1. CHCHCHO(ads) → CHCHCH(ads) + O(ads) on the Cu(111) surface: rev-vdW-DF2 C-O distance in the transition state (breaking bond) 2.02 Å, magnitude of the transition state's imaginary frequency (rigid slab) 312 cm-1, net Bader charge on the adsorbate in the transition state -1.28 e, zero-point correction to the forward barrier -0.07 eV